We ran r2SCAN+rVV10 on NbCr3O8 [No. 6] and found that its net moment is 0.58 μB per atom. When PI3 [No. 148] ([1-100] axis strained uniaxially by -0.5%) is calculated with r2SCAN+D3(BJ), the lattice constant a is 7.089 Å, the lattice constant c is 21.70 Å, the density is 4.329 g/cm³, the mean distance to the nearest neighbour is 2.489 Å, the shortest distance from P to its first shell of neighbours is 2.489 Å and the longest distance from P to its first shell of neighbours is 2.490 Å. When unstrained PI3 (hexagonal, P63) is measured, the density is 4.18 g/cm³ (X-ray density). We ran PBEsol on Ga2Al2PSb3 [No. 6] ((001)-plane biaxial strain: +0.75%) and found that its lattice constant a is 6.984 Å, its lattice constant b is 4.242 Å, its lattice constant c is 7.263 Å, its density is 4.550 g/cm³, its mean distance to the nearest neighbour is 2.526 Å and its shortest distance from Ga to its first shell of neighbours is 2.399 Å. When HfWSe4 [No. 7] is calculated with PBE, the mean distance from the Se site to its first shell of neighbours is 2.680 Å. When Sc3GaAl2N6 [No. 8] is calculated with r2SCAN, the calculated smallest direct gap is 3.380 eV. We ran r2SCAN on ZnTlGaO4 [No. 160] and found that its calculated smallest direct gap is 0.865 eV. We ran PBE+D3(BJ) on α-SnO ([001] axis strained uniaxially by +0.8%) and found that its lowest optical phonon at the zone centre (negative if imaginary) is 110.7 cm⁻¹. We ran PBE+D3(BJ) on AuAlPBr [No. 160] and found that its volume is 20.1 Å³ per atom.